Relaxed structures from a DFT study of these cases:
- atomic P on the Si-terminated hexagonal MoSi2(10-11) surface; 1.4 P atoms/nm²
- subsurface interstitial P under the Si-terminated hexagonal MoSi2(10-11) surface; 1.4 P atoms/nm²
- inward diffusion of P at the Si-terminated hexagonal MoSi2(10-11) surface; 1.4 P atoms/nm²
- outward diffusion of P at the Si-terminated hexagonal MoSi2(10-11) surface; 1.4 P atoms/nm²
- the transition state for diffusion of P into the Si-terminated hexagonal MoSi2(10-11) surface; 1.4 P atoms/nm²

They can include metastable forms, forms that only their symmetry keeps from distorting, and reference structures, such as a clean host or a free molecule. Many lattices were held, and may come from another functional. Learned potentials proposed many of the starting structures, and made any amorphous part.

A slab (18 Mo, 1 P and 40 Si atoms), relaxed in rev-vdW-DF2 with the first 18 atoms held:
59
Lattice="8.0505 0 0 -2.6412 8.8361 0 0 0 23.8" pbc="T T F"
Si 4.406 2.539 5.5
Si 6.859 3.272 5.518
Si 3.085 6.957 5.5
Si 5.538 7.69 5.518
Si 1.932 0.578 6.096
Si 0.611 4.996 6.096
Mo 4.406 0.114 6.648
Si 6.879 0.835 6.639
Mo 3.085 4.532 6.648
Si 5.559 5.253 6.639
Mo 0.622 2.592 7.217
Mo -0.699 7.01 7.217
Si 3.085 2.107 7.795
Mo 5.548 2.862 7.786
Si 1.764 6.525 7.795
Mo 4.228 7.28 7.786
Si 0.632 0.189 8.338
Si -0.689 4.607 8.338
Si 5.497 0.478 8.895
Si 1.748 4.174 8.87
Si 4.177 4.896 8.893
Si 0.425 8.594 8.873
Si 7.309 2.183 9.5
Si 5.991 6.603 9.499
Si 4.204 2.444 10.045
Si 2.881 6.861 10.043
Mo 1.726 1.721 10.071
Mo 0.409 6.138 10.076
Mo 5.982 4.211 10.61
Mo 4.659 8.624 10.618
Mo 4.177 0.051 11.184
Si 0.4 3.707 11.22
Mo 2.854 4.457 11.181
Si -0.919 8.127 11.23
Si 5.967 1.778 11.739
Si 4.645 6.194 11.731
Si 0.35 1.349 12.332
Si -0.946 5.773 12.315
Si 2.801 2.078 12.384
Si 1.483 6.518 12.392
Si 4.595 3.802 12.988
Si 3.273 8.219 12.996
Mo 7.043 3.331 13.389
Mo 5.735 7.721 13.402
Si 1.487 4.06 13.565
Si 0.161 8.486 13.568
Mo 3.325 5.793 13.991
Mo 4.643 1.378 14.068
Mo 1.405 1.663 14.553
Si 5.827 5.342 14.642
Mo 0.137 6.077 14.563
Si 7.096 0.895 14.7
Si 3.245 3.255 15.172
Si 1.949 7.779 15.203
Si 5.853 2.922 15.769
Si 0.111 3.654 15.765
Si 4.454 7.51 15.79
Si -1.191 8.047 15.785
P 4.323 4.908 16.389

A slab (18 Mo, 1 P and 40 Si atoms), relaxed in rev-vdW-DF2 with the first 18 atoms held:
59
Lattice="8.0505 0 0 -2.6412 8.8361 0 0 0 23.8" pbc="T T F"
Si 4.406 2.539 5.5
Si 6.859 3.272 5.518
Si 3.085 6.957 5.5
Si 5.538 7.69 5.518
Si 1.932 0.578 6.096
Si 0.611 4.996 6.096
Mo 4.406 0.114 6.648
Si 6.879 0.835 6.639
Mo 3.085 4.532 6.648
Si 5.559 5.253 6.639
Mo 0.622 2.592 7.217
Mo -0.699 7.01 7.217
Si 3.085 2.107 7.795
Mo 5.548 2.862 7.786
Si 1.764 6.525 7.795
Mo 4.228 7.28 7.786
Si 0.632 0.189 8.338
Si -0.689 4.607 8.338
Si 5.499 0.482 8.894
Si 1.748 4.173 8.875
Si 4.181 4.893 8.896
Si 0.429 8.593 8.871
Si 7.308 2.186 9.504
Si 5.988 6.602 9.499
Si 2.879 6.862 10.043
Mo 1.728 1.722 10.071
Si 4.207 2.44 10.054
Mo 0.408 6.135 10.067
Mo 5.986 4.207 10.622
Mo 4.654 8.626 10.606
Mo 4.186 0.05 11.185
Si 0.401 3.712 11.223
Mo 2.863 4.459 11.196
Si -0.914 8.125 11.201
Si 4.637 6.199 11.74
Si 5.964 1.785 11.766
Si 0.347 1.328 12.305
Si -0.972 5.771 12.322
Si 2.817 2.095 12.399
Si 1.493 6.515 12.375
Si 4.629 3.832 13.002
Si 3.284 8.252 13.03
Mo -0.953 3.313 13.427
Mo -2.307 7.745 13.362
Si 1.507 4.041 13.543
Si 0.165 8.482 13.516
Mo 3.299 5.817 14.043
Mo 4.623 1.39 14.072
Mo 0.108 6.079 14.519
Mo 1.422 1.593 14.561
Si 7.078 0.907 14.83
Si 5.758 5.333 14.815
Si 1.915 7.797 15.167
Si 3.258 3.413 15.262
Si 4.506 7.459 15.727
Si -1.206 7.978 15.746
Si 5.824 3.048 15.768
Si 0.045 3.838 15.858
P 1.774 2.664 16.797

A slab (18 Mo, 1 P and 40 Si atoms), relaxed in rev-vdW-DF2 with the first 18 atoms held:
59
Lattice="8.0505 0 0 -2.6412 8.8361 0 0 0 23.8" pbc="T T F"
Si 4.406 2.539 5.5
Si 6.859 3.272 5.518
Si 3.085 6.957 5.5
Si 5.538 7.69 5.518
Si 1.932 0.578 6.096
Si 0.611 4.996 6.096
Mo 4.406 0.114 6.648
Si 6.879 0.835 6.639
Mo 3.085 4.532 6.648
Si 5.559 5.253 6.639
Mo 0.622 2.592 7.217
Mo -0.699 7.01 7.217
Si 3.085 2.107 7.795
Mo 5.548 2.862 7.786
Si 1.764 6.525 7.795
Mo 4.228 7.28 7.786
Si 0.632 0.189 8.338
Si -0.689 4.607 8.338
Si 5.496 0.48 8.894
Si 1.752 4.173 8.876
Si 4.18 4.897 8.891
Si 0.428 8.593 8.874
Si 7.309 2.176 9.492
Si 5.989 6.598 9.498
Si 2.882 6.86 10.047
Mo 1.732 1.719 10.079
Si 4.203 2.443 10.053
Mo 0.407 6.134 10.076
Mo 5.973 4.21 10.619
Mo 4.659 8.627 10.6
Mo 4.187 0.052 11.19
Si 0.386 3.702 11.187
Mo 2.864 4.454 11.201
Si -0.918 8.125 11.201
Si 5.98 1.794 11.727
Si 4.648 6.197 11.732
Si 0.366 1.333 12.326
Si -0.976 5.762 12.341
Si 2.847 2.091 12.415
Si 1.48 6.519 12.383
Si 3.289 8.264 13.003
Si 4.606 3.823 13.082
Mo -0.953 3.315 13.382
Si 1.508 4.026 13.441
Mo -2.312 7.746 13.37
Si 0.154 8.456 13.511
Mo 3.299 5.84 14.026
Mo 4.64 1.354 14.111
Mo 1.466 1.658 14.59
Mo 0.112 6.052 14.558
Si 7.119 0.932 14.762
Si 5.735 5.313 14.858
Si 1.924 7.769 15.154
Si 2.589 3.992 15.596
Si 4.501 7.484 15.743
Si -1.196 8.005 15.726
Si 5.752 3.101 15.782
Si 0.076 3.559 15.757
P 3.408 1.971 16.233

A slab (18 Mo, 1 P and 40 Si atoms), relaxed in rev-vdW-DF2 with the first 18 atoms held:
59
Lattice="8.0505 0 0 -2.6412 8.8361 0 0 0 23.8" pbc="T T F"
Si 4.406 2.539 5.5
Si 6.859 3.272 5.518
Si 3.085 6.957 5.5
Si 5.538 7.69 5.518
Si 1.932 0.578 6.096
Si 0.611 4.996 6.096
Mo 4.406 0.114 6.648
Si 6.879 0.835 6.639
Mo 3.085 4.532 6.648
Si 5.559 5.253 6.639
Mo 0.622 2.592 7.217
Mo -0.699 7.01 7.217
Si 3.085 2.107 7.795
Mo 5.548 2.862 7.786
Si 1.764 6.525 7.795
Mo 4.228 7.28 7.786
Si 0.632 0.189 8.338
Si -0.689 4.607 8.338
Si 5.499 0.475 8.891
Si 1.746 4.175 8.876
Si 4.178 4.894 8.896
Si 0.426 8.593 8.866
Si 7.315 2.187 9.496
Si 5.988 6.599 9.5
Si 4.203 2.446 10.04
Si 2.885 6.86 10.044
Mo 1.732 1.723 10.075
Mo 0.405 6.137 10.072
Mo 5.982 4.206 10.627
Mo 4.661 8.628 10.614
Mo 4.173 0.037 11.17
Si 0.403 3.712 11.232
Mo 2.86 4.468 11.194
Si -0.918 8.125 11.215
Si 5.968 1.778 11.717
Si 4.655 6.195 11.75
Si 0.384 1.364 12.294
Si -0.966 5.764 12.334
Si 2.82 2.099 12.394
Si 1.484 6.493 12.377
Si 4.605 3.814 13.017
Si 3.272 8.199 12.954
Mo 7.06 3.288 13.418
Mo -2.313 7.776 13.396
Si 0.186 8.493 13.548
Si 1.504 4.069 13.57
Mo 4.689 1.365 13.983
Mo 3.342 5.813 14.078
Mo 0.105 6.09 14.545
P 7.144 0.869 14.625
Mo 1.425 1.651 14.556
Si 5.796 5.321 14.733
Si 3.286 3.33 15.221
Si 1.923 7.723 15.191
Si 0.118 3.7 15.773
Si 4.563 7.373 15.772
Si -1.155 8.049 15.762
Si 5.738 3.006 15.85
Si 5.718 0.564 16.514

A slab (18 Mo, 1 P and 40 Si atoms), relaxed in rev-vdW-DF2 with the first 18 atoms held:
59
Lattice="8.0505 0 0 -2.6412 8.8361 0 0 0 23.8" pbc="T T F"
Si 4.406 2.539 5.5
Si 6.859 3.272 5.518
Si 3.085 6.957 5.5
Si 5.538 7.69 5.518
Si 1.932 0.578 6.096
Si 0.611 4.996 6.096
Mo 4.406 0.114 6.648
Si 6.879 0.835 6.639
Mo 3.085 4.532 6.648
Si 5.559 5.253 6.639
Mo 0.622 2.592 7.217
Mo -0.699 7.01 7.217
Si 3.085 2.107 7.795
Mo 5.548 2.862 7.786
Si 1.764 6.525 7.795
Mo 4.228 7.28 7.786
Si 0.632 0.189 8.338
Si -0.689 4.607 8.338
Si 5.52 0.497 8.901
Si 1.728 4.19 8.888
Si 4.136 4.829 8.907
Si 0.442 8.598 8.914
Si 5.998 6.405 9.095
Si 7.328 2.206 9.512
Si 2.891 6.912 10.017
Mo 1.759 1.747 10.098
Si 4.249 2.475 10.063
Mo 0.462 6.148 10.161
Mo 6.04 4.259 10.616
Mo 4.696 8.652 10.665
Mo 4.296 0.099 11.234
Si 0.472 3.692 11.244
Mo 2.907 4.463 11.216
P -1.784 6.743 11.216
Si -0.707 8.653 11.533
Si 6.016 1.845 11.777
Si 4.211 6.36 11.981
Si 0.346 1.417 12.468
Si 2.918 2.193 12.475
Si 1.589 6.645 12.496
Si -0.578 5.537 12.596
Si 4.701 3.93 13.093
Si 3.399 8.409 13.201
Mo -2.185 7.803 13.429
Mo -0.917 3.358 13.454
Si 1.598 4.109 13.679
Si 0.291 8.55 13.811
Mo 4.725 1.464 14.136
Mo 3.398 5.871 14.187
Mo 1.542 1.722 14.645
Mo 0.256 6.152 14.717
Si 5.884 5.387 14.943
Si 7.2 1.021 15.039
Si 3.383 3.386 15.277
Si 2.086 7.858 15.357
Si 4.592 7.55 15.844
Si 5.905 3.122 15.869
Si 0.226 3.642 15.862
Si -1.129 8.098 15.872

A slab (18 Mo, 1 P and 40 Si atoms), relaxed in rev-vdW-DF2 with the first 18 atoms held:
59
Lattice="8.0505 0 0 -2.6412 8.8361 0 0 0 23.8" pbc="T T F"
Si 4.406 2.539 5.5
Si 6.859 3.272 5.518
Si 3.085 6.957 5.5
Si 5.538 7.69 5.518
Si 1.932 0.578 6.096
Si 0.611 4.996 6.096
Mo 4.406 0.114 6.648
Si 6.879 0.835 6.639
Mo 3.085 4.532 6.648
Si 5.559 5.253 6.639
Mo 0.622 2.592 7.217
Mo -0.699 7.01 7.217
Si 3.085 2.107 7.795
Mo 5.548 2.862 7.786
Si 1.764 6.525 7.795
Mo 4.228 7.28 7.786
Si 0.632 0.189 8.338
Si -0.689 4.607 8.338
Si 5.504 0.479 8.888
Si 1.745 4.176 8.875
Si 4.178 4.894 8.892
Si 0.434 8.588 8.875
Si 7.322 2.186 9.493
Si 5.991 6.604 9.496
Si 4.202 2.441 10.042
Si 2.887 6.862 10.035
Mo 1.736 1.718 10.089
Mo 0.402 6.134 10.072
Mo 5.982 4.212 10.619
Mo 4.667 8.631 10.604
Mo 4.218 0.026 11.188
Si 0.395 3.705 11.237
Mo 2.849 4.473 11.192
Si -0.912 8.135 11.201
Si 5.99 1.806 11.687
Si 4.654 6.188 11.72
Si -0.985 5.767 12.345
Si 0.36 1.345 12.366
Si 2.806 2.116 12.391
Si 1.477 6.491 12.365
Si 4.6 3.835 13.012
P 3.273 8.263 13.043
Mo 7.047 3.292 13.42
Mo 5.697 7.771 13.358
Si 0.177 8.448 13.511
Si 1.49 4.078 13.571
Mo 4.629 1.365 13.933
Mo 3.325 5.859 14.045
Mo 0.093 6.08 14.548
Mo 1.529 1.67 14.627
Si 5.764 5.305 14.795
Si 7.124 1.012 14.918
Si 3.308 3.484 15.213
Si 1.923 7.764 15.288
Si -1.213 7.996 15.697
Si 0.076 3.606 15.785
Si 4.481 7.533 15.764
Si 5.659 2.92 15.885
Si 3.656 1.002 16.313

A slab (18 Mo, 1 P and 40 Si atoms), relaxed in rev-vdW-DF2 with the first 18 atoms held:
59
Lattice="8.0505 0 0 -2.6412 8.8361 0 0 0 23.8" pbc="T T F"
Si 4.406 2.539 5.5
Si 6.859 3.272 5.518
Si 3.085 6.957 5.5
Si 5.538 7.69 5.518
Si 1.932 0.578 6.096
Si 0.611 4.996 6.096
Mo 4.406 0.114 6.648
Si 6.879 0.835 6.639
Mo 3.085 4.532 6.648
Si 5.559 5.253 6.639
Mo 0.622 2.592 7.217
Mo -0.699 7.01 7.217
Si 3.085 2.107 7.795
Mo 5.548 2.862 7.786
Si 1.764 6.525 7.795
Mo 4.228 7.28 7.786
Si 0.632 0.189 8.338
Si -0.689 4.607 8.338
Si 5.499 0.479 8.894
Si 1.749 4.174 8.87
Si 4.18 4.896 8.892
Si 0.426 8.593 8.876
Si 7.31 2.183 9.501
Si 5.991 6.602 9.502
Si 4.206 2.447 10.042
Si 2.887 6.861 10.045
Mo 1.728 1.716 10.072
Mo 0.409 6.139 10.079
Mo 5.987 4.21 10.609
Mo 4.662 8.63 10.614
Mo 4.181 0.046 11.198
Si 0.405 3.71 11.207
Mo 2.865 4.461 11.177
Si -0.925 8.122 11.222
Si 5.968 1.79 11.743
Si 4.65 6.202 11.721
Si 0.347 1.343 12.341
Si 2.826 2.088 12.367
Si -0.977 5.752 12.361
Si 1.489 6.514 12.373
Si 4.612 3.847 13.028
Si 3.286 8.255 13.017
Mo -0.978 3.345 13.379
Mo 5.73 7.719 13.394
Si 1.522 4.024 13.511
Si 0.163 8.475 13.543
Mo 4.63 1.397 14.048
Mo 3.265 5.83 14.031
Mo 1.44 1.637 14.54
Mo 0.209 6.089 14.615
Si 5.778 5.389 14.813
Si 7.105 0.895 14.859
Si 3.303 3.307 15.231
P 1.935 7.863 15.171
Si 5.806 3.104 15.745
Si 0.109 3.514 15.721
Si -1.214 8.023 15.749
Si 4.438 7.473 15.828
Si 2.122 5.13 16.321

A slab (18 Mo, 1 P and 40 Si atoms), relaxed in rev-vdW-DF2 with the first 18 atoms held:
59
Lattice="8.0505 0 0 -2.6412 8.8361 0 0 0 23.8" pbc="T T F"
Si 4.406 2.539 5.5
Si 6.859 3.272 5.518
Si 3.085 6.957 5.5
Si 5.538 7.69 5.518
Si 1.932 0.578 6.096
Si 0.611 4.996 6.096
Mo 4.406 0.114 6.648
Si 6.879 0.835 6.639
Mo 3.085 4.532 6.648
Si 5.559 5.253 6.639
Mo 0.622 2.592 7.217
Mo -0.699 7.01 7.217
Si 3.085 2.107 7.795
Mo 5.548 2.862 7.786
Si 1.764 6.525 7.795
Mo 4.228 7.28 7.786
Si 0.632 0.189 8.338
Si -0.689 4.607 8.338
Si 5.503 0.475 8.893
Si 1.745 4.175 8.867
Si 4.177 4.893 8.892
Si 0.428 8.594 8.873
Si 7.309 2.182 9.501
Si 5.988 6.6 9.499
Si 4.205 2.44 10.045
Si 2.89 6.861 10.043
Mo 1.726 1.716 10.075
Mo 0.409 6.138 10.077
Mo 5.976 4.214 10.612
Mo 4.664 8.627 10.62
Mo 4.191 0.043 11.193
Si 0.396 3.703 11.214
Mo 2.853 4.457 11.166
Si -0.918 8.131 11.207
Si 5.972 1.777 11.746
Si 4.645 6.193 11.746
Si 0.343 1.35 12.346
Si -0.956 5.772 12.316
Si 2.814 2.083 12.379
Si 1.519 6.514 12.378
Si 4.584 3.795 12.959
Si 3.307 8.244 13.021
Mo 7.05 3.341 13.386
Mo -2.287 7.741 13.4
Si 1.481 4.075 13.52
Si 0.191 8.48 13.497
Mo 3.323 5.772 14.041
Mo 4.659 1.384 14.074
Mo 1.452 1.672 14.546
Mo 0.067 6.058 14.57
Si 7.126 0.856 14.833
P 5.715 5.282 14.847
Si 3.248 3.383 15.185
Si 1.926 7.752 15.178
Si 5.822 3.058 15.737
Si 0.153 3.579 15.728
Si -1.048 8.232 15.709
Si 4.516 7.391 15.758
Si -1.577 6.199 16.959

A slab (18 Mo, 1 P and 40 Si atoms), relaxed in rev-vdW-DF2 with the first 18 atoms held:
59
Lattice="8.0505 0 0 -2.6412 8.8361 0 0 0 23.8" pbc="T T F"
Si 4.406 2.539 5.5
Si 6.859 3.272 5.518
Si 3.085 6.957 5.5
Si 5.538 7.69 5.518
Si 1.932 0.578 6.096
Si 0.611 4.996 6.096
Mo 4.406 0.114 6.648
Si 6.879 0.835 6.639
Mo 3.085 4.532 6.648
Si 5.559 5.253 6.639
Mo 0.622 2.592 7.217
Mo -0.699 7.01 7.217
Si 3.085 2.107 7.795
Mo 5.548 2.862 7.786
Si 1.764 6.525 7.795
Mo 4.228 7.28 7.786
Si 0.632 0.189 8.338
Si -0.689 4.607 8.338
Si 5.508 0.489 8.885
Si 1.747 4.192 8.865
Si 4.179 4.904 8.899
Si 0.431 8.575 8.908
Si 7.387 2.198 9.398
Si 6.014 6.602 9.495
Si 4.187 2.469 10.026
Mo 1.753 1.698 10.086
Mo 0.426 6.164 10.099
Si 2.877 6.879 10.06
Mo 6.008 4.207 10.638
Mo 4.689 8.619 10.562
Mo 2.818 4.47 11.179
Mo 4.253 0.102 11.318
Si 0.4 3.672 11.26
Si -0.889 8.124 11.252
Si 6.185 1.788 11.471
Si 4.619 6.261 11.72
Si 0.311 1.207 12.426
Si 2.659 2.113 12.359
Si -0.984 5.765 12.353
Si 1.498 6.486 12.449
Si 4.639 4.034 12.891
P 4.747 1.767 13.242
Mo 5.699 7.694 13.426
Si 3.179 8.187 13.425
Mo 6.981 3.163 13.466
Si 1.499 3.991 13.591
Si 0.216 8.454 13.691
Mo 3.308 5.67 14.133
Mo 1.508 1.568 14.6
Mo 0.064 5.972 14.564
Si 5.765 5.125 14.936
Si 7.281 0.813 14.976
Si 3.273 3.273 15.35
Mo 4.86 1.056 15.37
Si 1.83 7.42 15.535
Si 0.275 3.63 15.773
Si 4.472 7.23 15.833
Si -1.212 7.979 15.8
Si 6.05 3.117 16.174

A slab (18 Mo, 1 P and 40 Si atoms), relaxed in rev-vdW-DF2 with the first 18 atoms held:
59
Lattice="8.0505 0 0 -2.6412 8.8361 0 0 0 23.8" pbc="T T F"
Si 4.406 2.539 5.5
Si 6.859 3.272 5.518
Si 3.085 6.957 5.5
Si 5.538 7.69 5.518
Si 1.932 0.578 6.096
Si 0.611 4.996 6.096
Mo 4.406 0.114 6.648
Si 6.879 0.835 6.639
Mo 3.085 4.532 6.648
Si 5.559 5.253 6.639
Mo 0.622 2.592 7.217
Mo -0.699 7.01 7.217
Si 3.085 2.107 7.795
Mo 5.548 2.862 7.786
Si 1.764 6.525 7.795
Mo 4.228 7.28 7.786
Si 0.632 0.189 8.338
Si -0.689 4.607 8.338
Si 5.498 0.486 8.894
Si 1.749 4.172 8.87
Si 4.183 4.893 8.881
Si 0.428 8.587 8.877
Si 7.307 2.179 9.508
Si 5.987 6.599 9.499
Si 2.892 6.843 10.044
Mo 1.744 1.72 10.078
Si 4.211 2.44 10.051
Mo 0.411 6.142 10.077
Mo 5.976 4.215 10.633
Mo 4.647 8.622 10.592
Mo 4.176 0.075 11.236
Si 0.408 3.708 11.204
Mo 2.87 4.451 11.178
Si -0.932 8.128 11.206
Si 5.979 1.785 11.779
Si 4.627 6.197 11.751
Si 0.379 1.348 12.288
Si -1.002 5.791 12.333
Si 2.921 2.013 12.45
Si 1.463 6.505 12.39
Si 4.653 3.81 12.979
Si 3.241 8.24 12.983
Mo -0.918 3.333 13.394
Mo 5.686 7.784 13.369
Si 1.534 4.037 13.471
Si 0.126 8.517 13.523
Mo 3.306 5.821 14.037
Mo 1.455 1.612 14.541
Mo 0.043 6.143 14.547
Si 7.008 1.051 14.622
Si 5.716 5.188 14.862
Si 1.893 7.571 15.419
Si 2.782 3.82 15.585
Si 4.36 7.56 15.734
Si -1.297 8.044 15.702
Si 0.294 3.835 15.758
P 3.48 1.645 15.927
Si 6.122 3.036 15.936
Mo 5.497 0.682 16.514
